We ran DFT-r2SCAN on ZrN (No. 225) (under equibiaxial tensile strain in the (100) plane, relaxed along the normal) (remark: not checked against measurements; in r2SCAN an instability sets in before the peak) and found that its ideal biaxial tensile strength σid (first peak in true stress) is 35.0 GPa, its engineering strain at the ideal biaxial strength is 14 % and its ideal strength normalized by the biaxial modulus is 0.058.
When the elementary step CH3OH* → CH2OH* + H* on Ru(0001) precovered with 1.3 cyclopentadienyl groups per nm² (periodic surface cell of 1.59 square nanometres) is calculated with harmonic transition-state theory on RPBE//rev-vdW-DF2 (remark: any barrier to entering the layer is left out), the log10 of the reactive sticking coefficient at 300 °C, neglecting site blocking by the layer is -11.7.
We ran DFT-HSE06 on a nearest-neighbor Si_Ga–N_i pair in wurtzite GaN (charge +1, spin 1/2, about Cs symmetry, nucleus: Ga with 4 N at 1.90 to 1.92 Å, 1.9 Å from the atom with the most spin, mean of 2 alike) and found that its ⁶⁹Ga quadrupole coupling constant is 19.9 MHz, its EFG asymmetry parameter η is 0.10, its ∫(ρ↑ − ρ↓) dV over the atom's Voronoi cell is -0.005 electrons, its net s-electron spin within the atom's projector augmented-wave sphere is -0.005 electrons, its PAW-sphere p spin population of the atom is -0.011 electrons and its d-orbital spin population in the atom's PAW sphere is 0.006 electrons.
We ran HSE06 on r2SCAN geometries on an O atom (bonded to 2 In and 1 Ga at 1.84 to 2.21 Å) in amorphous multicomponent oxide with In, Ga and Zn cations in a mole ratio of 2:3:1 (undefected host, quenched structure no. 6) (remark: such values missed their lab check; a learned potential made the glass) and found that its ¹⁷O quadrupole coupling constant (C_Q) is 5.82 MHz.
When an O atom (bonded to 1 In, 1 Ga and 2 Zn; 2.70 Å from the defect) at interstitial H (charge -1; as H on metal; nearest metals Zn at 1.7 Å, Ga at 1.9 Å, Ga at 2.8 Å, In at 2.8 Å and Zn at 2.9 Å) in amorphous multicomponent oxide with In, Ga and Zn cations in a mole ratio of 1:3:6 is calculated with DFT-r2SCAN (remark: not checked against measurements; a learned potential made the glass; usually not the lowest form at this charge; without the cell's charged background, about 0.2 eV higher per unit of positive charge; with the core hole its sign may differ), the initial-state oxygen 1s core-electron binding energy minus its mean value in the film without defects is -0.08 eV and the O 1s binding energy shift in the initial-state approximation, relative to the same atom without the defect is -0.18 eV.
We ran LAK on r2SCAN geometries on an O atom (bonded to 2 Ga and 2 Zn; 3.92 Å from the defect) at an O vacancy holding one H (charge -1; as H on metal; the missing O was bonded to 4 Zn; nearest metals Zn at 1.7 Å, Zn at 2.0 Å, Zn at 2.3 Å, Zn at 2.7 Å and Zn at 3.3 Å) in non-crystalline Ga-Zn oxide of metal composition Ga:Zn = 1:2 (remark: such values missed their lab check; a learned potential made the glass; it may ionize in a larger cell; metals trap two of the electrons, and in HSE06 such forms are almost never as stable as charge +1; includes a lasting rearrangement of the glass) and found that its ¹⁷O quadrupole coupling constant (C_Q) is -2.95 MHz.
When O at an interstitial site in a-Ga2O3 (site in which it sits as a peroxide ion with charge 0, the two O atoms having Ga neighbours at 1.93, 1.95 Å and at 1.93 Å respectively) is calculated with DFT-HSE06 (remark: a learned potential made the glass; not checked against measurements, and a related check on crystals missed; one site in one model; includes a lasting rearrangement of the glass), the trap level Et − Ev (0/2-) is 2.05 eV.
When an In atom (bonded to 7 O; 2.40 Å from the defect) at interstitial H (charge +1; as a hydroxyl; nearest metals In at 2.4 Å, In at 2.4 Å, In at 2.5 Å, In at 2.7 Å and In at 3.5 Å) in In2O3 in the amorphous phase is calculated with DFT-r2SCAN (remark: not checked against measurements; a learned potential made the glass; the structure isn't a minimum in HSE06; without the cell's charged background, about 0.2 eV higher per unit of positive charge; with the core hole its sign may differ), the initial-state indium 1s core-electron binding energy minus its mean value in the film without defects is 0.00 eV and the In 1s binding energy shift in the initial-state approximation, relative to the same atom without the defect is 0.25 eV.
When the point defect Re_i in Ni2Si (No. 62) is calculated with optB86b-vdW on r2SCAN geometries (remark: not checked against measurements; it pushes an atom of Ni off its site), the Re defect formation energy (reference: elemental bulk Re) is 3.80 eV.
We ran DFT-r2SCAN on cubic SrTiO3 (Pm-3m) doped with Ta on 3.7% of the Ti sites (6.2×10²⁰ cm⁻³) (periodic neutral impurities, r2SCAN lattice of the undoped host, spin-orbit coupling neglected) (remark: not checked against measurements; forms that distort the whole host were lower) and found that its EF relative to the CB edge is 0.113 eV.
When an ordered monolayer of the alkyne C8H6 (R-C≡CH → RCC* + ½ H2, R = phenyl) on clean TiN(100) surface (3.2 × 10¹⁴ molecules/cm², 2 per cell) is calculated with r2SCAN+rVV10 on rev-vdW-DF2 geometries (remark: this kind of calculation missed its lab check; such changes were mostly too negative), the work function change upon coating is 1.10 eV.
We ran DFT-PBEsol on grain boundary diffusion of Cl along the Σ7 (321)[-111] symmetric tilt boundary in fcc Ir (remark: the same calculation in r2SCAN missed its lab check) and found that its activation energy for migration of the Cl–vacancy pair on Ir sites along [-111] is 2.23 eV and its activation energy for migration of the Cl–vacancy pair on Ir sites along [1-45] is 2.44 eV.